Computed values

Ba2MnS6Sr [Fm-3m] | r²SCAN | D(E) averaged from about 0.4 eV below to about 0.4 eV above EF 0.706 states/eV per atom | spin polarisation near the Fermi level -10.64 % | largest local magnetic moment (spin contribution) 2.879 μB
CaLa2SnN [P4/mmm] | r²SCAN | D(E) averaged from about 0.4 eV below to about 0.4 eV above EF 0.452 states/eV per atom
Ag2CuSiS4 [I-4] | r²SCAN | D(E) averaged from about 0.4 eV below to about 0.4 eV above EF 0.574 states/eV per atom
HfWTi2C4 [R-3m] | HSE | D(E) averaged from about 0.4 eV below to about 0.4 eV above EF 0.197 states/eV per atom
CuLi5 [Amm2] | GGA-PBEsol | D(E) averaged from about 0.4 eV below to about 0.4 eV above EF 0.406 states/eV per atom
CsCl-type AsU, Sn dopant on an As site, 1 of 16 replaced | LDA | D(E) averaged from about 0.4 eV below to about 0.4 eV above EF 2.568 states/eV per atom | spin polarisation near the Fermi level 64.70 % | total spin magnetic moment of the cell 36.86 μB | largest local magnetic moment (spin contribution) 1.970 μB
Ag3Au2Pd5Sn2 [Cm] | MS-PBEl | D(E) averaged from about 0.4 eV below to about 0.4 eV above EF 0.362 states/eV per atom
Mg3Au [P63cm], In substituting for Au, 1 in 6 | BLYP | D(E) averaged from about 0.4 eV below to about 0.4 eV above EF 0.281 states/eV per atom
BaCo2N2 [I4/mcm], B dopant on a N site, 1 of 12 replaced | SOGGA11 | D(E) averaged from about 0.4 eV below to about 0.4 eV above EF 0.405 states/eV per atom
AuBaIn2Si [I4mm], neutral Si-site vacancy, 25-site supercell | HSE | D(E) averaged from about 0.4 eV below to about 0.4 eV above EF 0.350 states/eV per atom
Pd4Sr2Zn5 [Fmmm] | BEEF-vdW | D(E) averaged from about 0.4 eV below to about 0.4 eV above EF 0.360 states/eV per atom
Ca2CuIrN [P4/mmm], neutral Ir-site vacancy, 30-site supercell | r2SCAN+SOC | D(E) averaged from about 0.4 eV below to about 0.4 eV above EF 0.363 states/eV per atom
Ga2NTi3 [P4132], neutral Ti-site vacancy, 24-site supercell | HISS | D(E) averaged from about 0.4 eV below to about 0.4 eV above EF 0.340 states/eV per atom
CuAl2-type Ta2Ni [I4/mcm] | r2SCAN+SOC | D(E) averaged from about 0.4 eV below to about 0.4 eV above EF 0.829 states/eV per atom
AgCl6PdTl2 [Fm-3m], neutral Ag-site vacancy, 40-site supercell | r2SCAN+SOC (remark: doubtful) | D(E) averaged from about 0.4 eV below to about 0.4 eV above EF 0.205 states/eV per atom
Pd9CuIn2 [P4/mmm], neutral Cu-on-Pd antisite (site 2 of 4), 24-atom cell | r2SCAN+D3(BJ)-ATM | D(E) averaged from about 0.4 eV below to about 0.4 eV above EF 0.711 states/eV per atom
Sr2NiAuAl4 [Pm] | r²SCAN | D(E) averaged from about 0.4 eV below to about 0.4 eV above EF 0.436 states/eV per atom
cubic Laves phase HfMo2, neutral Mo-site vacancy, 24-site supercell | r²SCAN | D(E) averaged from about 0.4 eV below to about 0.4 eV above EF 0.746 states/eV per atom
Si8Ti3W [C222], In dopant on a Si site (next to 9 Si, 4 Ti and 1 W), 1 of 16 replaced | r²SCAN | D(E) averaged from about 0.4 eV below to about 0.4 eV above EF 0.310 states/eV per atom
Ag7Cu [I4/mmm], neutral Cu-on-Ag antisite defect (next to 8 Ag and 4 Cu), 32-site supercell | HSE | D(E) averaged from about 0.4 eV below to about 0.4 eV above EF 0.239 states/eV per atom
Co3Ru3Ta2 [P4mm] | MVS | D(E) averaged from about 0.4 eV below to about 0.4 eV above EF 1.125 states/eV per atom
Al5Mn2 [R-3m], vanadium dopant on a Mn site, 1 of 8 replaced | LDA | D(E) averaged from about 0.4 eV below to about 0.4 eV above EF 0.603 states/eV per atom | largest local magnetic moment (spin contribution) 0.000 μB
Ni5Sb2 [P-1], Sn dopant on a Sb site (10-fold site), 1 of 8 replaced | r²SCAN | D(E) averaged from about 0.4 eV below to about 0.4 eV above EF 0.718 states/eV per atom
TiTaNi2Si2 [Amm2], neutral Si vacancy (14-fold site), 24-atom cell | MS-B86bl | D(E) averaged from about 0.4 eV below to about 0.4 eV above EF 0.641 states/eV per atom